Calculated properties

the reaction Al(iPr-amd)(CH3)* → Al(iPr-amd)* + CH3* on Al/Ni-terminated NiAl(110), iPr-amd: N,N'-diisopropylacetamidinate
functional: harmonic transition-state theory on r2SCAN+rVV10//rev-vdW-DF2
remark: the same calculation in rev-vdW-DF2 missed its lab check on barriers
log10 k$_{fwd}$ (s⁻¹) at 200 °C: 7.2
log10 k$_{fwd}$ (s⁻¹) at 300 °C: 8.3
log10 k$_{fwd}$ (s⁻¹) at 400 °C: 9.1
lg(k$_{rev}$/s⁻¹) at 300 °C, site-normalised, unit coverages: 9.0

reaction cod* → cyclo[CCH2CH2CHCHCH2CH2CH]* + H* on Si-terminated IrSi(011) (axes b < a < c), cod: 1,5-cyclooctadiene
functional: harmonic transition-state theory on rev-vdW-DF2
remark: this method missed its lab check on barriers
log10 k$_{fwd}$ (s⁻¹) at 200 °C: 4.1
log10 k$_{fwd}$ (s⁻¹) at 300 °C: 5.7
log10 k$_{fwd}$ (s⁻¹) at 400 °C: 6.8
lg(k$_{rev}$/s⁻¹) at 300 °C, site-normalised, unit coverages: 8.3
log10 γ at 300 °C, γ = reaction probability per gas-surface collision: 0.0

N(CH$_3$)$_3$* → CH$_3$N(CH$_2$)CH$_3$* + H* on Ni(111)
functional: harmonic transition-state theory on RPBE//rev-vdW-DF2
log10 k$_{fwd}$ (s⁻¹) at 200 °C: 3.5
log10 k$_{fwd}$ (s⁻¹) at 300 °C: 5.1
log10 k$_{fwd}$ (s⁻¹) at 400 °C: 6.3
lg(k$_{rev}$/s⁻¹) at 300 °C, site-normalised, unit coverages: 6.2
log10 γ at 300 °C, γ = reaction probability per gas-surface collision: -12.4

decomposition of surface-bound NH$_3$ to surface-bound NH$_2$ and H on Mo(110) with 4.5 coadsorbed N(CH$_3$)$_2$ per nm², 1.12 nm² cell
functional: harmonic transition-state theory on RPBE//rev-vdW-DF2
remark: the layer rearranges into a higher form than its reference, and a lower one may exist; the barrier may be too high, as the path starts above the reactants' lowest state; the reactant is unbound in this method, so this means little
log10 k$_{fwd}$ (s⁻¹) at 200 °C: 4.2
log10 k$_{fwd}$ (s⁻¹) at 300 °C: 5.6
log10 k$_{fwd}$ (s⁻¹) at 400 °C: 6.5

Br–Si bond scission of SiBr* to Br* + Si* over the Si termination of tetragonal WSi$_2$(112)
functional: harmonic transition-state theory on r2SCAN+rVV10//rev-vdW-DF2
remark: the same calculation in rev-vdW-DF2 missed its lab check on barriers
log10 k$_{fwd}$ (s⁻¹) at 200 °C: 10.0
log10 k$_{fwd}$ (s⁻¹) at 300 °C: 10.4
log10 k$_{fwd}$ (s⁻¹) at 400 °C: 10.7
lg(k$_{rev}$/s⁻¹) at 300 °C, site-normalised, unit coverages: 5.1

surface decomposition of SiH$_2$OH* to SiHOH* + H* on the Si termination of tetragonal-phase MoSi$_2$(112)
functional: harmonic transition-state theory on RPBE//rev-vdW-DF2
remark: the barrier may be too low, as DFT didn't follow the whole path
log10 k$_{fwd}$ (s⁻¹) at 200 °C: 6.9
log10 k$_{fwd}$ (s⁻¹) at 300 °C: 7.9
log10 k$_{fwd}$ (s⁻¹) at 400 °C: 8.7
lg(k$_{rev}$/s⁻¹) at 300 °C, site-normalised, unit coverages: 4.1

reaction of adsorbed Al(CH$_3$)$_2$Cl$_2$ with adsorbed Cu to form adsorbed Al(CH$_3$)Cl$_2$ and adsorbed Cu(CH$_3$) on the Al-terminated (001) surface of θ-phase CuAl$_2$
functional: harmonic transition-state theory on rev-vdW-DF2
remark: this method missed its lab check on barriers; the surface itself rearranges
log10 of the forward reaction rate per site in s⁻¹ at unit coverages and 200 °C: 2.5
log10 of the forward reaction rate per site in s⁻¹ at unit coverages and 300 °C: 4.3
log10 of the forward reaction rate per site in s⁻¹ at unit coverages and 400 °C: 5.6
lg(k$_{rev}$/s⁻¹) at 300 °C, site-normalised, unit coverages: 3.1

the reaction CH2C(O)O* + O* → CHC(O)O* + OH* on Ir(211)
functional: harmonic transition-state theory on RPBE//rev-vdW-DF2
log10 of the forward reaction rate per site in s⁻¹ at unit coverages and 200 °C: -5.5
log10 of the forward reaction rate per site in s⁻¹ at unit coverages and 300 °C: -2.3
log10 of the forward reaction rate per site in s⁻¹ at unit coverages and 400 °C: 0.0
lg(k$_{rev}$/s⁻¹) at 300 °C, site-normalised, unit coverages: -0.4